Simulation summary

Within r2SCAN, interstitial O in amorphous Ga-Zn oxide (Ga:Zn = 2:1) (remark: a learned potential made the glass; not checked against measurements; it may sooner change its charge at most sites; a lower hop is often missed) is found to have a standard deviation over sites of the lowest single-hop barrier (charge 0, the O-O bond passes to another pair of O) of 0.24 eV. Within r2SCAN, F_i defect in amorphous Ga-Zn oxide, cation ratio Ga:Zn = 1:2 (remark: a learned potential made the glass; not checked against measurements; a lower hop is often missed; one hop doesn't show how mobile it is) is found to have a σ_site of the lowest single-jump barrier for F migration, charge -1 of 0.33 eV. Within HSE06, H_i defect in amorphous Ga-Sn oxide, cation ratio Ga:Sn = 1:1 (remark: a learned potential made the glass; not checked against measurements) is found to have a site-to-site spread (SD) of the lowest single-hop O–O proton transfer barrier, q = +1 of 0.26 eV. Within r2SCAN, interstitial chlorine in low-density amorphous InGaZnO4 (5.53 g/cm³) (remark: a learned potential made the glass; not checked against measurements; a lower hop is often missed; one hop doesn't show how mobile it is) is found to have a σ_site of the lowest single-jump barrier for Cl migration, charge -1 of 0.40 eV. Within HSE06, interstitial hydrogen in amorphous indium aluminum zinc oxide (In:Al:Zn = 3:1:2) (remark: a learned potential made the glass; not checked against measurements; in r2SCAN it would probably ionise first at some sites; a larger cell would probably lower r2SCAN's barrier at most sites) is found to have a standard deviation among sites of the lowest single-hop barrier for hydrogen hopping from a metal to a hydroxyl, charge state -1 of 0.47 eV. interstitial O in amorphous Ga2O3 was studied in HISS (remark: a learned potential made the glass; not checked against measurements; it may sooner change its charge at most sites; a lower hop is often missed), where its standard deviation over sites of the lowest single-hop barrier (charge 0, the O-O bond passes to another pair of O) equals 0.29 eV. substitutional Cl on the O site in amorphous In-Zn-O (In:Zn = 2:1) was studied in HSE06 (relaxed in HSE06) (remark: a learned potential made the glass; not checked against measurements; only 4 of 8 sites gave a value; a lower hop is often missed; one hop doesn't show how mobile it is; the sites that gave a value needn't be typical), where its σ_site of the lowest single-jump barrier for Cl migration, charge +1 equals 0.96 eV. interstitial hydrogen in amorphous indium gallium tin oxide (In:Ga:Sn = 1:1:1) was studied in HISS (remark: a learned potential made the glass; not checked against measurements; in r2SCAN it would probably ionise first at some sites; a larger cell would probably lower r2SCAN's barrier at some sites), where its standard deviation among sites of the lowest single-hop barrier for hydrogen hopping from a metal to a hydroxyl, charge state -1 equals 0.44 eV.